Computed values

With r2SCAN+rVV10, we obtain for Si(110) with top-site H termination (one H per top Si atom) and 9.6 Cl per nm² substituted for H (cell area 1.25 nm²) an avg. Bader partial charge prior to modification, surface Si binding 1 added Cl of 0.67 e, a mean net atomic charge (Bader) after modification, surface Si with 1 added Cl neighbors of 0.74 e, a d<sub>bb</sub>(Si–Si), mean over intact back bonds, before modification, surface Si bonded to 1 added Cl of 2.346 Å and a ⟨d(Si–Si)⟩ of the intact back bonds after modification for surface Si bonded to 1 of the added Cl atoms of 2.322 Å.
With r2SCAN+rVV10, we obtain for Si0.5Ge0.5(100)-(2×1), with one H on each dimer atom, after adsorbing 4.9 HCl per nm² (1.23 nm² cell) (remark: a rebuilt layer, which a real surface needn't reach; from a provisional projection; one random arrangement of the alloy) a mean H-Si ICOHP for added H bonded to 1 Si of -6.13 eV and an average H–Si ICOBI of added H atoms coordinated to 1 Si of 0.91.
Calculations on F on O's site in amorphous In-Zn oxide (In:Zn = 1:2) (at an O site originally bonded to Zn at 1.88 Å, In at 2.03 Å, In at 2.05 Å) with HSE06 (remark: a learned potential made the glass; not checked against measurements; one site in one model) yield an energy of reaction of ½F<sub>2</sub> with the oxygen vacancy of charge 0 to give a filled site of charge +1 (Fermi level at the bottom of the conduction band, negative if energetically favourable) of -3.69 eV and an energy of reaction of ½F<sub>2</sub> with the oxygen vacancy of charge +2 to give a filled site of charge +1 (Fermi level at the bottom of the conduction band, negative if energetically favourable) of -4.74 eV.
With r2SCAN, we obtain for Mo (Im-3m) ((123)[11-1] shear loading, all other σ<sub>ij</sub> = 0) a shear force per unit deformed area at 21% shear strain of 17.5 GPa, a shear force per unit deformed area at 24.5% shear strain of 18.1 GPa, a shear force per unit deformed area at 26.2% shear strain of 18.0 GPa and a shear force per unit deformed area at 28% shear strain of 17.3 GPa.